DFT results

tetragonal LiMg<sub>3</sub>VSi<sub>3</sub>P<sub>8</sub> (P-4, No. 81) | DFT-r2SCAN | net magnetization 0.00 μB per atom
orthorhombic Li<sub>2</sub>Nd<sub>2</sub>Ge<sub>3</sub> (Cmcm, No. 63) | DFT-r2SCAN (remark: 4f moments left out) | net magnetization 0.00 μB per atom
hexagonal Mg<sub>4</sub>As<sub>2</sub>Te (P6<sub>3</sub>/mmc, No. 194) | HSE06+D3 | net magnetization 0.00 μB per atom
B8 AlAs | DFT-r2SCAN | net magnetization 0.00 μB per atom